We ran DFT (r2SCAN) on a 2D sheet of orthorhombic ordered SnS0.5Se0.5 (Pmc2_1) (thickness of 2 layers) (remark: doubtful) and found that its electron affinity is 3.5 eV.